{"formula": "Ca₆MgCd₃Al₂", "sg": "I4mm", "xc": "HSE03", "computed band gap [eV]": 0.00}
{"formula": "cubic CdSe", "sg": "F4̄3m", "case": "-1.6% strain applied along the [111] axis", "xc": "DFT-HSE06", "computed band gap [eV]": 1.46, "measured": "unstrained CdSe (zincblende, F-43m): band gap = 1.67 eV"}
{"formula": "Ti₃Ru", "sg": "Immm", "case": "(001) biaxial strain, ε = +2%", "xc": "r2SCAN+SOC", "computed band gap [eV]": 0.00}
{"formula": "Mg3CdO4", "sg": "P3m1", "case": "on the lattice of Mg3ZnO4", "xc": "DFT-HSE06", "computed band gap [eV]": 2.62}
{"formula": "YZrInGa", "sg": "F4̄3m", "xc": "DFT-HSE06", "computed band gap [eV]": 0.00}
{"formula": "Ta₂In", "sg": "I4/mmm", "xc": "DFT-r2SCAN", "computed band gap [eV]": 0.00}
{"formula": "Ca₂SiGeO₆", "sg": "Fm3̄m", "case": "keeping the Sr₂SiGeO₆ lattice", "xc": "DFT (LDA)", "computed band gap [eV]": 1.27}
{"formula": "InGa₂AlP₄", "sg": "R3m", "case": "keeping the InGa₂AlAs₄ lattice", "xc": "M08-HX", "computed band gap [eV]": 3.77}
{"formula": "MgIn2SnAs4", "sg": "I-42m", "case": "+1% biaxial strain in the (001) plane", "xc": "DFT-HSE06", "computed band gap [eV]": 0.74}
{"formula": "KGaS₂", "sg": "I4/mcm", "xc": "DFT-PBEsol", "computed band gap [eV]": 2.75}
{"formula": "SBr", "sg": "Aea2", "case": "at 4 GPa", "xc": "MS0", "computed band gap [eV]": 2.23}
{"formula": "Ba₂ZnGe", "sg": "Fm3̄m", "xc": "MS1", "computed band gap [eV]": 0.00}
{"formula": "Ba₂GdTaO₆", "sg": "Fm3̄m", "xc": "DD-r2SCANH", "computed band gap [eV]": 5.62}
{"formula": "LuSF", "sg": "P4/nmm", "xc": "DFT-HSE06", "computed band gap [eV]": 2.34}
{"formula": "La₂ScAg₃", "sg": "P4/mmm", "xc": "HSEsol", "computed band gap [eV]": 0.00}
{"formula": "AlSF", "sg": "P3m1", "xc": "HISS", "computed band gap [eV]": 6.30}
{"formula": "Nb₃W₂", "sg": "R3̄m", "xc": "DFT-HSE06", "computed band gap [eV]": 0.00}
{"formula": "CaHfO₃", "sg": "R3c", "xc": "DFT-HSE06", "computed band gap [eV]": 6.46}
{"formula": "TaMnIrTl", "sg": "F4̄3m", "xc": "rev-vdW-DF2", "computed band gap [eV]": 0.00}
{"formula": "Ca₄SeTe₃", "sg": "R3m", "xc": "DFT-PBEsol", "computed band gap [eV]": 2.72}
{"formula": "Zr₃FeRh₂", "sg": "P4/mmm", "xc": "DFT-PBEsol", "computed band gap [eV]": 0.00}
{"formula": "TlGeI₃", "sg": "R3̄", "xc": "DFT-HSE06", "computed band gap [eV]": 3.24}
{"formula": "SrFe2O6", "sg": "P-31m", "xc": "PBEsol0", "remark": "not the ground state", "computed band gap [eV]": 3.06}
{"formula": "HgCu", "sg": "P6̄m2", "xc": "DFT (LDA)", "computed band gap [eV]": 0.00}